Computed values

[BEEF-vdW] NaLaNiWO6 in P21/m, neutral vacant O site (site 2 of 4), 40-atom cell: net spin magnetic moment per cell = 5.999 μ_B, highest spin moment of any atom = 1.482 μ_B
[LDA] PtCo2NiGe4 in Pm: density of states within about 0.4 eV of the Fermi energy = 0.412 states/eV per atom
[PBEsol] HCrO2 in Cc, neutral vacant Cr site, 32-atom cell, from the pure elements: formation energy = 3.70 eV
[HSE06] Ga5N2PAs2 in R3m, Te substitutional on As (site 2 of 2), 1 in 8: calculated gap between the highest occupied and lowest unoccupied levels = 0.000 eV
[PBEsol] Fe3As in P63/mmc, (10-10) surface, 13.0 Å film: work function = 4.61 eV
[PBEsol] ScCuOS in P4/nmm, (101)-oriented surface, 13.2 Å film: E_vac − E_VBM = 4.47 eV
[HSE06] AgBiF4 in P4/mmm, (101)-oriented surface, 9.8 Å film: conduction band minimum below the vacuum level = 3.55 eV
[optB88-vdW] Hf3TaAl2C2 in P3m1, neutral vacant Hf site (site 1 of 3), 32-atom cell, from the pure elements (remark: doubtful: it includes the strain energy of another functional's geometry): formation energy = 4.55 eV
[HSE06] Cd3Zn2S2Te3 in R3m, (11-20)-oriented surface, 4.3 Å film: calculated energy band gap = 3.06 eV
[GW (G0W0@r²SCAN)] SrPb2Te3 in P-3m1, neutral Sr-on-Pb antisite, 24-atom cell: calculated width of the largest electronic gap close to E_F = 2.073 eV, calculated gap between the highest occupied and lowest unoccupied levels = 2.073 eV
[r2SCAN] Pd6NiCu in C2/m, neutral Pd-on-Cu antisite defect, 32-atom cell: density of states within about 0.4 eV of the Fermi energy = 1.074 states/eV per atom, spin polarization P close to the Fermi level = -34.45 %, net spin magnetic moment per cell = 11.32 μ_B, highest spin moment of any atom = 1.216 μ_B
[MACE-MPA-0+D3(BJ) (machine-learned potential)] Rb2TlFeO4 in I-4 (remark: not the ground state): bulk modulus B = 42 GPa